Simulation summary

DFT (PBEsol) run on clean Si(100)-p(2×2) with buckled dimers, band of the antisymmetric C-H stretch of CH2 bonded to C and N (the higher in wavenumber of 2 such; one mode per cell) at the reacting site after the step Hf(NEtMe)4 → Hf(NEtMe)3* + NEtMe*, cell area 1.2 nm² (remark: not checked against measurements; the product may have lower forms) finished: IIR per cell (E ⊥ surface) = 0.0 km/mol
r2SCAN+rVV10 run on OH-terminated α-cristobalite SiO2(101) with 4.9 single Si-OH groups per nm², band of the skeletal bend at C bonded to three C and N (mixed with the skeletal bend at Mo bonded to three N and O; rock of CH3 bonded to C; the 3rd highest in wavenumber of 3 such; 4 modes per cell) at the reacting site after the step O-H* + Mo(NtBu)2(NMe2)2 → O-Mo(NtBu)2(NMe2)* + HNMe2, cell area 1.6 nm² (remark: not checked against measurements; the product may have lower forms; less sure, as it couples to atoms that were held) finished: IIR per cell (E ⊥ surface) = 7.0 km/mol
DFT (PBEsol) run on β-Si3N4(0001) with 6.0 NH2/nm² and 6.0 NH/nm², band of the antisymmetric N-H stretch of weakly hydrogen-bonded NH2 bonded to Si (9 modes per cell), cell area 1.5 nm² (remark: not checked against measurements) finished: IIR per cell (E ⊥ surface) = 70 km/mol
r2SCAN+rVV10 run on amorphous Al2O3 surface carrying 7.2 × 10¹⁴ OH/cm², band of the rock of CH3 bonded to Si (the higher in wavenumber of 2 such; 3 modes per cell) at the reacting site after the step O-H* + SiMe3(NMe2) → O-SiMe3* + HNMe2, cell area 1.1 nm² (remark: not checked against measurements; one small patch, and a learned potential made the glass; the product may have lower forms) finished: IIR per cell (E ⊥ surface) = 67 km/mol
DFT (PBEsol) run on hydroxylated wurtzite ZnO(0001) (5.6 bridging OH/nm²), band of the bend of OH bonded to Mo and Zn (the lower in wavenumber of 2 such; one mode per cell) at the reacting site after the step O-H* + MoO2Cl2 → O-MoO2Cl* + HCl, cell area 1.1 nm² (remark: not checked against measurements; the slab has an unscreened polarization field; the product may have lower forms; rough, from few k-points) finished: infrared intensity per cell, sum of the two in-plane polarizations = 66 km/mol
r2SCAN+rVV10 run on hydroxylated monoclinic HfO2(-111), with 2.3 terminal OH and 2.3 bridging OH per nm², band of the antisymmetric C-H stretch of CH3 bonded to Si (6 modes per cell) at the reacting site after the step O-H* + SiMe3(NMe2) → O-SiMe3* + HNMe2, 1.3 nm² cell (remark: not checked against measurements; the product may have lower forms) finished: IIR per cell (E ⊥ surface) = 18 km/mol